DFT results

Formula & Symmetry & System & Functional & Remark & Result \\
\hline
C$_3$H$_6$Cl$_6$Si$_3$ & #2 & P = 0.5 GPa & HSE06+D3(BJ) & without LO-TO splitting & maximum zone-center phonon frequency (no LO-TO splitting) 3142 cm⁻¹ \\
FePt & #166 & - & PBEsol+DMFT & - & max. long-lived d moment (PM state) 2.660 μ_B; max. instantaneous d moment 2.853 μ_B \\
AmCl$_2$ & #14 & - & EV93 & - & largest local spin magnetic moment μ$_{spin}$ 6.901 μ_B \\
Sc$_3$UCo$_6$Ge$_2$ & #156 & biaxially strained by +3% in the (0001) plane & PBEsol & - & average volume per atom 14.2 Å^3/atom \\
Pt5S8Se2 & P-3m1 & at 1 GPa & HSE06+D3 & - & average volume per atom 18.3 Å^3/atom \\
Ti$_4$TaSi$_5$ & #123 & cell parameters taken from Ti$_4$TaAl$_5$ & r2SCAN & - & optical reflectivity at a wavelength of 589 nm 64.51 %; real part of the complex refractive index at 589 nm 2.321; extinction coefficient k at 589 nm 3.890; real part of the complex refractive index at 193 nm 1.533; extinction coefficient k at 193 nm 2.822 \\
ZrSnPtS$_6$ & #156 & biaxially strained by +1% in the (0001) plane & HSE06+D3 & - & calculated smallest valence-to-conduction band gap at the same k-point 2.015 eV; strain-induced change in total energy 2.426 meV atom⁻¹; average in-plane normal stress (+ tensile, − compressive) 1.835 GPa \\
Zr4CuAl & P4/mmm & - & r2SCAN-L & - & D(E) averaged from about 0.2 eV below to about 0.2 eV above E$_F$ 0.846 states/eV per atom \\
NiZn$_2$O$_4$ & #74 & biaxially strained by -1.5% in the (010) plane & SevenNet-0 (machine-learned potential) & - & strain-induced change in total energy 3.264 meV atom⁻¹; average in-plane normal stress (+ tensile, − compressive) -3.306 GPa \\
MgLa$_3$N & #47 & biaxially strained by -3% in the (010) plane & r2SCAN & - & unit-cell parameter a 3.595 Å; lattice constant b 5.280 Å; lattice constant c 7.122 Å; D$_{calc}$ 5.588 g/cm3; ⟨d$_{NN}$⟩ 2.746 Å; min. N–1NN distance 2.509 Å \\
TaMnNi$_5$Rh & #47 & uniaxial [010] strain of -0.8% & PBEsol & - & average volume per atom 11.8 Å^3/atom \\
Cu$_3$AgZn$_2$Si$_2$Te$_8$ & #5 & - & ωB97X & - & threshold energy for strong absorption (10 per micrometer) 5.476 eV; optical reflectivity at a wavelength of 589 nm 16.50 %; real part of the complex refractive index at 589 nm 2.368; extinction coefficient k at 589 nm 0.000; real part of the complex refractive index at 193 nm 3.090; extinction coefficient k at 193 nm 0.869 \\
SrAu$_2$GeO$_4$ & #23 & - & r2SCAN & - & calculated band gap 0.49 eV \\
HoPo & #139 & biaxially strained by +3% in the (001) plane & PBEsol & - & lattice constant c 6.532 Å; D$_{calc}$ 9.156 g/cm3; ⟨d$_{NN}$⟩ 3.167 Å; min. Ho–1NN distance 3.167 Å \\
CdHfF$_6$ & #123 & biaxially strained by -2.25% in the (001) plane & HLE17 & doubtful: differences from other cells or methods may come from unequal k-meshes, smearings or other settings & optical reflectivity at a wavelength of 589 nm 2.051 %; real part of the complex refractive index at 589 nm 1.334; extinction coefficient k at 589 nm 0.002 \\
Ru$_6$Cd$_5$P & #71 & P = 20 GPa & BEEF-vdW & - & magnetic moment per atom 0.14 μ_B/atom \\